formula  system  functional  remark  vibrational frequency in the harmonic approximation [cm^-1]
hydroxylated (101) face of α-cristobalite SiO2 with 4.9 OH nm⁻² present as single silanols  band of the antisymmetric N-C stretch of CH3 bonded to N (mixed with the rock of CH3 bonded to N; the higher in wavenumber of 2 such; one mode per cell) at the reacting site after the step O-H* + HfCp(NMe2)3 → O-Hf(C5H5)(NMe2)2* + HNMe2, in-plane cell area of 1.6 nm²  rev-vdW-DF2  such values missed their lab check in r2SCAN+rVV10; the product may have lower forms  1149
Si(100)-(2×1) with 0.5 ML NH2 and 0.5 ML H (one of each on every dimer, NH2 all on one side of the row)  band of the bend of NH bonded to Mo and Si (the higher in wavenumber of 2 such; one mode per cell) at the reacting site after the step N-H* + MoO2Cl2 → N-MoO2Cl* + HCl, in-plane cell area of 1.2 nm²  PBEsol  the product may have lower forms  1183